rev-vdW-DF2//r²SCAN+rVV10 gives the reaction O-H* + AlH3(NMe3) → O-AlH2(NMe3)* + H2 (first ligand exchange) on α-cristobalite SiO2(101) slab with 4.9 single Si–OH groups per square nanometer of surface (slab area 1.63 nm² per cell) (remark: r2SCAN+rVV10 missed its lab check on barriers) a barrier height ΔE‡ referenced to the adsorbed reactant state of 0.41 eV, an ETS relative to the separated reactants of -0.33 eV and a reverse barrier height measured from the adsorbed product state of 1.67 eV.